formula, symmetry, case, method, remark, result, expt.
zinc blende ZnTe, -, neutral V(Te) defect, r2SCAN+rVV10, -, vacancy-induced change in total magnetic moment 0.00 μ_B, -
hexagonal intermetallic IrAl3(10-11) surface, "P6_3/mmc, no. 194", -, DFT-r2SCAN, -, surface energy σ 1.31 J/m2, -
rhombohedral Sb2Te3, "R-3m, no. 166", -, HSE06+D3, -, theoretical lowest direct bandgap 0.20 eV; D_calc 6.84 g/cm³; energy above the convex hull of competing phases -34 meV atom⁻¹, density 6.5 g/cm³ (rhombohedral)
hexagonal chromium nitride (Cr5N6), "P6_3/mcm, no. 193", -, DFT-r2SCAN, -, D_calc 5.96 g/cm³; energy above the convex hull of competing phases 211 meV atom⁻¹; crystal binding energy relative to isolated atoms 4.77 eV atom⁻¹, -
orthorhombic ordered Ge0.5Si0.5S2(100) surface, "I222, no. 23", -, DFT-r2SCAN, -, surface energy σ 0.04 J/m2, -
tetragonal magnesium zinc beryllium telluride (MgZn15Be16Te32), "I-4m2, no. 119", -, HSEsol, -, theoretical band-gap energy 2.46 eV, -
monoclinic intermetallic Tm3Y2Pt4, "P2_1/c, no. 14", -, DFT-r2SCAN, -, D_calc 12.11 g/cm³; energy above the convex hull of competing phases -14 meV atom⁻¹; DOS(E_F) 0.66 per eV per atom, -
triclinic Ga7SbSi8O28, "P1, no. 1", -, DFT-r2SCAN, -, average volume per atom 11.2 Å³/atom, -
tetragonal BeCdGe2P4, "I-4, no. 82", -, G0W0 from r2SCAN (with r2SCAN's spin-orbit coupling added), -, theoretical E_g^dir (G0W0+SOC) 2.08 eV; theoretical difference between the direct and fundamental band gaps (G0W0+SOC) 0.31 eV, -
cubic ordered Hg0.125Cd0.875Te(100) surface, "F-43m, no. 216", -, r2SCAN+rVV10, -, surface energy σ 0.44 J/m2, -
orthorhombic Y3AsS2, "Immm, no. 71", -, DFT-r2SCAN, -, D_calc 5.03 g/cm³; energy above the convex hull of competing phases -1 meV atom⁻¹; crystal binding energy relative to isolated atoms 5.66 eV atom⁻¹; DOS(E_F) 0.38 per eV per atom, -
monoclinic Ca2AgSbO6(11-1) surface, "P2_1/m, no. 11", -, r2SCAN+rVV10, may be polar, surface energy σ 1.38 J/m2, -
orthorhombic Ba2In2O5, -, -, "r2SCAN (on a learned potential's structures, which DFT didn't relax again where its forces were small, with any size correction from that potential's own relaxations)", -, hydrogen interstitial migration energy along the most favorable pathway 0.492 eV, -
ZrNiGe, P-62m, -, DFT-r2SCAN, -, average volume per atom 15.6 Å³/atom, -
hexagonal intermetallic LaRh3Ga2, "P6/mmm, no. 191", -, DFT-r2SCAN, -, specific surface energy of the easiest face in its most favourable termination 1.42 J/m2, -
calcite-type GaBO3, "R-3c, no. 167", -, DFT-r2SCAN, -, D_calc 4.98 g/cm³; energy above the convex hull of competing phases -28 meV atom⁻¹; crystal binding energy relative to isolated atoms 5.85 eV atom⁻¹, -